Simulation summary

Crystal, Symmetry, Case, Functional, Remark, Result
Mo1 Si2, "I4/mmm, tetragonal", "freestanding (101) thin film (t = 0.59 nm), 6 atomic layers, Si termination top and bottom, bulk-truncated d12(Si–Mo) = 0.99 Å, ordered O adatoms (7.4 nm⁻²) on the top face only", PBEsol on rescaled r2SCAN geometries, not checked against measurements, [E(slab + n O) − E(slab) − (n/2) E(O2)]/n without ZPE -3.25 eV
"F adsorbed on clean NiAl(110), coverage 4.3 nm⁻²", -, 0.92 nm² surface cell, r2SCAN+rVV10, "a rebuilt layer, which a real surface needn't reach; from a provisional projection", "mean ICOHP of the intact Ni–Al back bonds before modification, for surface Ni bonded to 1 F of the added atoms -1.56 eV; ⟨ICOHP⟩ of intact Ni–Al backbonds, after modification, surface Ni with 1 added F -1.43 eV"